DFT results

crystal; space group; theory; r2SCAN gap with the coupling [eV]
TaClF8; No. 54; r²SCAN with spin–orbit coupling; 4.01